1. amorphous SiO2 on an amorphous InGaZnO4 substrate, Si atom (bonded to 1 F at 1.57 Å and 3 O at 1.60 to 1.61 Å; bonded to the added F; 5.6 Å into the amorphous SiO2 from the other interface) at an O vacancy with added F (charge +1; 5.7 Å into the amorphous SiO2 from the interface) in a stack: HSE06 hybrid DFT (remark: one small model of the interface) net charge on Si from ground-state IAO population analysis 1.91 e
2. HfO2/SiO2 on strained Si0.75Ge0.25(001) with the in-plane lattice constant of Si, Si atom (bonded to 2 O at 1.64 to 1.66 Å, 1 Si at 2.31 Å and 1 Ge at 2.33 Å; bonded to the added O; 0.7 Å into the Si0.75Ge0.25 from the Si0.75Ge0.25/SiO2 interface at the channel's upper face) at a Si dangling bond (backed by one Ge, one O and one Si) with added OH (charge 0; 0.2 Å into the amorphous SiO2 from the Si0.75Ge0.25/SiO2 interface at the channel's upper face) in a stack: HSE06 hybrid DFT (remark: one small model of the interface; the alloy is an ordered stand-in) net charge on Si from ground-state IAO population analysis 1.07 e
3. 1.5% biaxially tensile-strained SiO2/Si(001) stack, Si atom (bonded to 1 O at 1.66 Å and 3 Si at 2.34 to 2.39 Å; 2.4 Å from the defect's centre; 3.5 Å into the Si from the interface) at a Si vacancy (charge +2; 2.1 Å into the Si from the interface) in a stack: HSE06 hybrid DFT (remark: one small model of the interface; atoms move off their sites) net charge on Si from ground-state IAO population analysis 0.57 e
4. Si3N4/GaN (polar faces), Si atom (bonded to 3 N at 1.73 to 1.77 Å and 1 Si at 2.63 Å; 1.3 Å from the defect's centre; 3.3 Å into the amorphous Si3N4 from the interface at the N face (000-1) of GaN) at an N vacancy (charge -1; 4.0 Å into the amorphous Si3N4 from the interface at the N face (000-1) of GaN) in a stack: HSE06 hybrid DFT (remark: one small model of the interface; a bond of the stack has broken) net charge on Si from ground-state IAO population analysis 0.98 e
5. Si4O5N2 on Si(001), Si atom (bonded to 1 H at 1.47 Å, 1 N at 1.71 Å and 2 Si at 2.33 to 2.35 Å; bonded to the added H; 1.2 Å into the Si from the interface) at interstitial H (charge 0; spin moment 1 μB; at the interface) in a stack: HSE06 hybrid DFT (remark: one small model of the interface; atoms move off their sites) net charge on Si from ground-state IAO population analysis 0.58 e
6. Si3N4 on Si(001), Si atom (bonded to 4 Si at 2.35 to 2.38 Å; 3.8 Å from the defect's centre; 9.3 Å into the Si from the interface) at a Si vacancy (charge 0; 9.3 Å into the Si from the interface) in a stack: HSE06 hybrid DFT (remark: one small model of the interface) net charge on Si from ground-state IAO population analysis 0.00 e
7. HfO2/SiO2 on Si(001), Si atom (bonded to 1 O at 1.62 Å and 3 Si at 2.32 to 2.35 Å; bonded to the added O; 4.7 Å into the Si from the Si/SiO2 interface at the channel's upper face) at interstitial O (charge 0; 3.5 Å into the Si from the Si/SiO2 interface at the channel's upper face) in a stack: HSE06 hybrid DFT (remark: one small model of the interface) net charge on Si from ground-state IAO population analysis 0.58 e
8. nitrided 4H-SiC(11-20)/SiO2 stack, Si atom (bonded to 1 H at 1.43 Å and 3 O at 1.61 to 1.63 Å; bonded to the added H; 1.5 Å into the amorphous SiO2 from the interface) at interstitial H (charge -1; 2.4 Å into the amorphous SiO2 from the interface) in a stack: HSE06 hybrid DFT (remark: one small model of the interface) net charge on Si from ground-state IAO population analysis 1.61 e